formula; symmetry; case; functional; result
GaN2Sc; P3m1; 5 GPa; DFT-PBE; mean atomic volume 12.9 Å3/atom
Hg2Zn2S3Se; P3m1; +2.4% biaxial strain in the (11-20) plane, other dimensions held; DFT (LDA); "strain energy 12.66 meV/atom; mean biaxial stress (tension positive) 3.566 GPa"